DFT results

## CsCl-type FeSi, (111)-plane biaxial strain: -2%
PET-MAD-S 1.6 (machine-learned potential) results
lowest Γ-point phonon frequency excluding acoustic modes (imaginary reported as negative): 327.6 cm⁻¹

## Cu2CdSnSe3Te (Cm), (010)-plane biaxial strain: -1%
PET-OMAD-S+D3(BJ) (machine-learned potential) results
lowest Γ-point phonon frequency excluding acoustic modes (imaginary reported as negative): 36.67 cm⁻¹

## MgSnTeO6 (P312)
DFT-r2SCAN results
lowest Γ-point phonon frequency excluding acoustic modes (imaginary reported as negative): 111.9 cm⁻¹
average high-frequency dielectric constant: 3.523
polarization-averaged long-wavelength refractive index: 1.877
extraordinary minus ordinary refractive index: -0.185

## rock salt BaO, (001)-plane biaxial strain: -1.2%
DFT-PBEsol results
lowest Γ-point phonon frequency excluding acoustic modes (imaginary reported as negative): -42.56 cm⁻¹
average high-frequency dielectric constant: 4.293
polarization-averaged long-wavelength refractive index: 2.072
extraordinary minus ordinary refractive index: -0.015
measured: unstrained BaO (Fm-3m): electronic permittivity = 4 (298 K), refractive index = 1.98 (at 589.3 nm, 293 K)

## Mg2HgGe (Fm-3m)
DFT (LDA) results
lowest Γ-point phonon frequency excluding acoustic modes (imaginary reported as negative): 72.80 cm⁻¹

## TiPd2 (I4/mmm), -1% uniaxial strain along [001]
PET-MAD-S 1.6 (machine-learned potential) results
lowest Γ-point phonon frequency excluding acoustic modes (imaginary reported as negative): 138.5 cm⁻¹

## Sc3Ag2Zn (P4/mmm), on the lattice of Sc3Ni2Zn
DFT-HSE06 results
lowest Γ-point phonon frequency excluding acoustic modes (imaginary reported as negative): 105.0 cm⁻¹

## ScSbCr2O6 (R3)
DFT-PBEsol results
remark: not the ground state
lowest Γ-point phonon frequency excluding acoustic modes (imaginary reported as negative): 127.4 cm⁻¹

## Na3HgF6 (R3), at p = 8 GPa
DFT-r2SCAN results
lowest Γ-point phonon frequency excluding acoustic modes (imaginary reported as negative): 52.74 cm⁻¹

## GeHfO3 (P2_1/m)
PET-OMAD-S (machine-learned potential) results
lowest Γ-point phonon frequency excluding acoustic modes (imaginary reported as negative): 71.23 cm⁻¹

## KMg4PAs2 (P4/mmm)
DFT-PBEsol results
lowest Γ-point phonon frequency excluding acoustic modes (imaginary reported as negative): 47.81 cm⁻¹

## CsLi2P (Pmmn)
PET-OMat-S (machine-learned potential) results
lowest Γ-point phonon frequency excluding acoustic modes (imaginary reported as negative): 38.23 cm⁻¹

## Lu4Au3Li (P4/mmm), lattice fixed to that of Y4Au3Li
DFT-r2SCAN results
lowest Γ-point phonon frequency excluding acoustic modes (imaginary reported as negative): 27.99 cm⁻¹

## SnSe2 (Pa-3)
DFT-HSE06 results
lowest Γ-point phonon frequency excluding acoustic modes (imaginary reported as negative): -56.38 cm⁻¹

## Rb2LuScS4 (P2/m)
r²SCAN+D3(BJ)-ATM results
lowest Γ-point phonon frequency excluding acoustic modes (imaginary reported as negative): 66.81 cm⁻¹
average high-frequency dielectric constant: 4.858
polarization-averaged long-wavelength refractive index: 2.204

## NiBi2 (C2/m), +0.8% strain applied along the [001] axis
DFT-r2SCAN results
lowest Γ-point phonon frequency excluding acoustic modes (imaginary reported as negative): 49.80 cm⁻¹

## Ag2TlPO4 (I-42m)
DFT-PBEsol results
lowest Γ-point phonon frequency excluding acoustic modes (imaginary reported as negative): -29.69 cm⁻¹
average high-frequency dielectric constant: 5.014
polarization-averaged long-wavelength refractive index: 2.239

## LaYSbO2 (I4mm)
MACE-MPA-0 (machine-learned potential) results
lowest Γ-point phonon frequency excluding acoustic modes (imaginary reported as negative): 52.49 cm⁻¹

## NaIn2GaI4 (P2/m), -0.75% strain applied along the [001] axis
DFT-PBEsol results
lowest Γ-point phonon frequency excluding acoustic modes (imaginary reported as negative): 23.35 cm⁻¹

## InGa3P3Sb (P3m1), -0.8% biaxial strain in the (11-20) plane
DFT-PBEsol results
lowest Γ-point phonon frequency excluding acoustic modes (imaginary reported as negative): 39.29 cm⁻¹

## TiVB4 (Immm)
PET-OMat-S (machine-learned potential) results
lowest Γ-point phonon frequency excluding acoustic modes (imaginary reported as negative): 282.4 cm⁻¹

## RbCdYBr6 (P312)
r²SCAN+D3(BJ)-ATM results
lowest Γ-point phonon frequency excluding acoustic modes (imaginary reported as negative): 27.58 cm⁻¹
average high-frequency dielectric constant: 2.989
polarization-averaged long-wavelength refractive index: 1.729
extraordinary minus ordinary refractive index: -0.106

## ordered Zn1.5Hg0.5WO4 (P1), +2.4% strain applied along the [001] axis
DFT-r2SCAN results
lowest Γ-point phonon frequency excluding acoustic modes (imaginary reported as negative): 30.08 cm⁻¹
average high-frequency dielectric constant: 6.042
polarization-averaged long-wavelength refractive index: 2.458

## W2CuNi (P4/mmm)
DFT-PBEsol results
lowest Γ-point phonon frequency excluding acoustic modes (imaginary reported as negative): 126.1 cm⁻¹
phonon contribution to the basal-plane electrical resistivity at room temperature: 17.42 micro-ohm cm
e-ph resistivity at room temperature (I ∥ c): 28.00 micro-ohm cm
electron-phonon interaction constant lambda: 0.867
electron mean free path at room temperature: 4.918 nm